PET-MAD-S 1.6 (machine-learned potential) gives zinc-blende indium antimonide (F-43m, No. 216) (+3.6% uniaxial strain along [110], other dimensions held) an energy relative to the unstrained cell of 10.15 meV/atom and a uniaxial stress, positive in tension of 2.566 GPa.